{"compound": "tetragonal Fe₄AsP", "space_group": "P4mm, tetragonal", "system": "-2.4% biaxial strain in the (001) plane", "method": "PBEsol", "relative change in the (001) interplanar spacing [%]": 2.184}